First-principles data

Compound & Space group & Case & Theory & Remark & Density of states within about 0.2 eV of the Fermi level [states/eV per atom] \\
\hline
monoclinic NiMoB$_2$ & P2$_1$/m & - & rVV10 & - & 0.263 \\
monoclinic AgAu$_4$ & C2/m & (110) surface, film 3.4 angstroms in thickness & r2SCAN & doubtful & 0.366 \\
tetragonal Al$_3$Ru$_2$ & I4/mmm & (101) surface, film 9.0 angstroms in thickness & mTASK & - & 0.291 \\
tetragonal Ga$_2$PdCaGe & I4mm & (100) surface, film 8.2 angstroms in thickness & PBEsol & - & 0.328 \\